(11-20) CdInSbS surface (R3m, #160), film thickness 8.8 Å; MACE-MPA-0+D3(BJ) (machine-learned potential); γ_surf 0.44 J/m^2
(100) Ga-III surface (I4/mmm, #139), film thickness 11.2 Å; GGA-PBEsol; γ_surf 0.66 J/m^2 [measured: Ga (Cmce): mean surface energy = 0.767 J/m² (283 to 293 K)]
Ta4Mo3 (C2/m); SevenNet-l3i5 (machine-learned potential); cell volume per atom 17.1 Å³ per atom
Zr3Mn3Ge2Si, (10-10) thin film, film thickness ~11 Å, plane indexed on the ordered lattice, Sn replacing the outermost Ge atoms; GGA-PBEsol; total magnetic moment per atom 0.68 μB/atom
Y4SiAs2Se (I-4m2, #119), P(As) defect (site 2 of 2), 1 out of 8; r2SCAN meta-GGA; ΔE_sub -0.10 eV
Nb2IrSi2 (C2/m), Bi substituting for Si (next to 1 Ir, 7 Nb and 1 Si), 1 in 12; HSE06 hybrid DFT; ΔE_sub 3.16 eV
CaIrZn2 (Cmcm); PET-OMat-S (machine-learned potential); formation energy -0.36 eV per atom
(110) Ti3RhZn2 surface (P4mm, #99), film thickness 8.8 Å; GGA-PBEsol; γ_surf 1.94 J/m^2
AlH3 (Cmcm, #63), V(H)⁰ defect (site 4 of 4), cell size N_atoms = 72; GGA-PBEsol; cell spin magnetic moment 1 μB; maximum spin magnetic moment on a single atom 0.034 μB
Cd3Hg2STe4 (R3m); Stillinger-Weber (force field); cell volume per atom 31.9 Å³ per atom
Ga8Te3Se5 (Pm, #6), Te(i)⁰ defect, 32-atom simulation cell, with respect to the elemental phases; r2SCAN+D3(BJ); formation energy 1.99 eV
β-GaS (P63/mmc, #194), Ta(Ga) defect, 1 out of 16; PBEsol+SOC (remark: doubtful); cell spin magnetic moment 0.126 μB; maximum spin magnetic moment on a single atom 0.075 μB; maximum magnitude of the site-projected orbital moment 0.015 μB
TaNbV2Ni12 (Fmm2, #42); MACE-MPA-0 (machine-learned potential); transverse wave speed c_T in a polycrystalline solid 3.004 km s⁻¹; Debye temperature Θ_D from the average sound velocity 439.1 K
Hf2Zr2N3 (P-1, #2), V(Zr)⁰ defect, 28-atom simulation cell, with respect to the elemental phases; BEEF-vdW (remark: doubtful: it includes the strain energy of another functional's geometry); formation energy 2.83 eV
K2HfNbO6 (Fm-3m, #225), Cs(K) defect, 1 out of 8; GGA-PBEsol; ΔE_sub 0.94 eV
Sr2CuAsO (P21/m, #11); r2SCAN meta-GGA; formation energy -1.64 eV per atom